Q: What does r2SCAN+rVV10 give for Cs3Lu2Cl9 (#160)?
A: The crystal density is 4.10 g/cm3, the energy above the convex hull of competing phases is 9 meV atom⁻¹ and the crystal binding energy relative to isolated atoms is 4.26 eV atom⁻¹.

Q: What does r2SCAN give for L12 TiPt3 (#221)?
A: The crystal density is 17.33 g/cm3 and the electronic DOS g(EF) is 0.24 per eV per atom.

Q: What does r2SCAN give for Sc4RhCd (#216)?
A: The crystal density is 5.10 g/cm3, the energy above the convex hull of competing phases is 6 meV atom⁻¹, the crystal binding energy relative to isolated atoms is 4.27 eV atom⁻¹ and the electronic DOS g(EF) is 1.00 per eV per atom.

Task: estimate the r2SCAN+U result for Cr2SbO6 (C2/m).
Answer: crystal density 5.74 g/cm3 and energy above the convex hull of competing phases 5 meV atom⁻¹

Task: estimate the r2SCAN+U result for manganous oxide (#205).
Answer: crystal density 4.89 g/cm3
Experiment gives MnO (Fm-3m) a density of 5.39 g/cm³ (single crystal, 298 K).

Task: estimate the r2SCAN+rVV10 result for Te2O2F4 (#14).
Answer: crystal density 5.15 g/cm3, energy above the convex hull of competing phases 35 meV atom⁻¹ and crystal binding energy relative to isolated atoms 3.61 eV atom⁻¹

Q: What does r2SCAN+U give for CrRuO4 (#113)?
A: The crystal density is 5.88 g/cm3, the energy above the convex hull of competing phases is -24 meV atom⁻¹ and the electronic DOS g(EF) is 0.39 per eV per atom.

Task: estimate the r2SCAN+rVV10 result for CsFeZrSe3 (#63).
Answer: crystal density 5.37 g/cm3, crystal binding energy relative to isolated atoms 4.57 eV atom⁻¹ and electronic DOS g(EF) 0.223 per eV per atom